Computed values

According to RPBE//rev-vdW-DF2, the reaction Ru(tmm)(CO)3* + O* → Ru(CH2C(CH)CH2)(CO)3* + OH* on Ru(10-11) (tmm: trimethylenemethane) has an activation barrier from the separately adsorbed reactants of 1.43 eV.
At the RPBE//rev-vdW-DF2 level, the elementary step *Al(CH3)3F + *MoO2F → *Al(CH3)2F + *MoO2(CH3)F on the Mo(110) surface (remark: close to its periodic image, so may depend on the cell's size; only an estimate, as no saddle converged) shows an activation barrier from the separately adsorbed reactants of 0.29 eV.
At the optB88-vdW//rev-vdW-DF2 level, the reaction CH2CH(O)CHC* + O* → CHCH(O)CHC* + OH* on Ir(111) (remark: the same calculation in rev-vdW-DF2 missed its lab check; a much lower path may exist) shows an activation barrier from the separately adsorbed reactants of 1.53 eV.
According to RPBE//rev-vdW-DF2, the reaction CH2CH* + O* → C2H2* + OH* on the Rh(211) surface has an activation barrier from the separately adsorbed reactants of 1.55 eV.